r²SCAN run on hexagonal perovskite Ir₂NiBa₃O₉ finished: V/N = 14 Å3/atom